We ran PBE on Ta5Nb5Si6 (space group No. 82) (biaxial ε∥ = +2.4%, (001) plane) and found that its strain along the (001) plane normal is -1.674 %. We ran PBEsol on RuIrGeSi (space group No. 99) (biaxial ε∥ = -0.5%, (001) plane) and found that its strain along the (001) plane normal is 0.547 %. We ran PBEsol on YInN2 (space group No. 123) (biaxial ε∥ = -2%, (001) plane) and found that its strain along the (001) plane normal is 1.388 %. When stannite copper manganese tin sulfide (biaxial ε∥ = -0.75%, (001) plane) is calculated with PBEsol, the strain along the (001) plane normal is 1.019 %. We ran PBE on Fe6GeSi (space group P4/mmm) (-1% biaxial strain in the (001) plane) and found that its strain along the (001) plane normal is 1.395 %. When MgPb (space group P4/mmm) (+3.6% biaxial strain in the (001) plane) is calculated with PBE, the strain along the (001) plane normal is -5.433 %. When ZrTiN2 (space group No. 123) (biaxial ε∥ = -1.6%, (001) plane) is calculated with PBEsol, the strain along the (001) plane normal is 0.576 %. We ran PBEsol on W2CrAlN2 (space group No. 99) (biaxial ε∥ = -0.5%, (001) plane) and found that its strain along the (001) plane normal is 0.945 %. When SnSi2Ge3 (space group I-4m2) (-3% biaxial strain in the (001) plane) is calculated with PBE, the strain along the (001) plane normal is 2.186 %. We ran PBE+D3(BJ) on romarchite (stannous oxide) (biaxial ε∥ = +2.4%, (001) plane) and found that its strain along the (001) plane normal is -1.775 %. We ran PBE on rutile TiO2 (space group P42/mnm) (+2.25% biaxial strain in the (001) plane) and found that its strain along the (001) plane normal is -1.247 %. When HfCoNiSi2 (space group No. 119) (biaxial ε∥ = -2.4%, (001) plane) is calculated with PBEsol, the strain along the (001) plane normal is 2.386 %. We ran r²SCAN on TiW4Ru5 (space group No. 123) (biaxial ε∥ = +2.4%, (001) plane) and found that its strain along the (001) plane normal is -2.488 %. When GeSi5N8 (space group No. 82) (biaxial ε∥ = +1.6%, (001) plane) is calculated with PBEsol, the strain along the (001) plane normal is -1.759 %. We ran PBEsol on Fe5Co4Pd (space group No. 123) (biaxial ε∥ = +0.5%, (001) plane) and found that its strain along the (001) plane normal is -0.644 %. We ran PBEsol on In2GaPAs2 (space group No. 115) (biaxial ε∥ = +1%, (001) plane) and found that its strain along the (001) plane normal is -1.039 %.